First-principles data

tetragonal ordered Hf0.5Zr0.5CuGe2 in #99 by r²SCAN → density of states at the Fermi energy 0.39 per eV per atom
monoclinic lanthanum tantalum selenide LaTaSe3 in #12 by r²SCAN → density of states at the Fermi energy 0.34 per eV per atom
hexagonal potassium radium iodide K3RaI4 in #194 by r2SCAN+rVV10 → density of states at the Fermi energy 0.030 per eV per atom
monoclinic Au-Zn-In compound Au3Zn2In2 in #12 by r²SCAN → density of states at the Fermi energy 0.29 per eV per atom